formula & symmetry & functional & remark & mixing energy relative to ZrSi and HfSi in the Cmcm structure [meV atom⁻¹] \\
\hline
Zr$_{3}$Hf$_{5}$Si$_{8}$ & #5 & PW91 & doubtful: it includes the strain energy of another functional's geometry & -0.572 \\